Within DFT (r2SCAN), CaAg3Ge (P4mm) (on the lattice of CaPd3Ge) is found to have a bulk resistivity × MFP, c direction of 11.80 10⁻¹⁶ Ω m².
Within DFT (r2SCAN), MgScHf2N (P4/mmm) is found to have a bulk resistivity × MFP, c direction of 13.91 10⁻¹⁶ Ω m².
As2 Pd2 Y1 (P-3m1) (in the YCu2As2 lattice) was studied in DFT (r2SCAN), where its bulk resistivity × MFP, c direction equals 12.56 10⁻¹⁶ Ω m².
Se1 Ta2 (P4/nmm) was studied in DFT (r2SCAN), where its bulk resistivity × MFP, c direction equals 40.33 10⁻¹⁶ Ω m².
Co2 P2 Ta1 (P-3m1) was studied in DFT (r2SCAN), where its bulk resistivity × MFP, c direction equals 10.55 10⁻¹⁶ Ω m².
Hf4Mo (R-3m) was studied in DFT (r2SCAN), where its bulk resistivity × MFP, c direction equals 16.94 10⁻¹⁶ Ω m².
Within DFT (r2SCAN), Y3Rh2In (P4/mmm) is found to have a bulk resistivity × MFP, c direction of 19.18 10⁻¹⁶ Ω m².
Within DFT-PBEsol, Mo2 Ni1 Pt1 (P4/mmm) is found to have a bulk resistivity × MFP, c direction of 7.675 10⁻¹⁶ Ω m² and a ν_VRH of 0.300.
Ba1 Cu4 La1 (P6/mmm) was studied in DFT-PBEsol, where its bulk resistivity × MFP, c direction equals 28.94 10⁻¹⁶ Ω m², its ν_VRH equals 0.364, its longitudinal acoustic velocity (polycrystalline average) equals 3.402 km s⁻¹, its aggregate shear-wave velocity V_S equals 1.575 km s⁻¹ and its Debye temperature (elastic) equals 189.6 K.
Within DFT-PBEsol, Al1 C1 Mo1 (P4/nmm) is found to have a bulk resistivity × MFP, c direction of 21.58 10⁻¹⁶ Ω m².
Within DFT-PBEsol, Mg2 Sr1 Zn2 (I4/mmm) is found to have a bulk resistivity × MFP, c direction of 10.62 10⁻¹⁶ Ω m².
Within DFT (r2SCAN), AgZn3 (I4/mmm) is found to have a bulk resistivity × MFP, c direction of 9.644 10⁻¹⁶ Ω m².
C2 Sc3 (P-3m1) was studied in AM05, where its bulk resistivity × MFP, c direction equals 806.1 10⁻¹⁶ Ω m².
Within DFT (r2SCAN), P3 Si1 Ta2 (P-4m2) (in the Hf2SiP3 lattice) is found to have a bulk resistivity × MFP, c direction of 74.54 10⁻¹⁶ Ω m².
Cd2 Mg1 Sr1 Zn2 (P-3m1) was studied in DFT (r2SCAN), where its bulk resistivity × MFP, c direction equals 34.84 10⁻¹⁶ Ω m².
Within DFT-PBEsol, Hf1 Ni2 P2 (P-3m1) (in the TaNi2P2 lattice) is found to have a bulk resistivity × MFP, c direction of 7.258 10⁻¹⁶ Ω m².